α-Al2O3 (space group R-3c), S on O's site, charge 0, C2 symmetry; HSE06 at r2SCAN's lattice; mean S–Al distance (defect S to 2 Al neighbours): 2.092 Å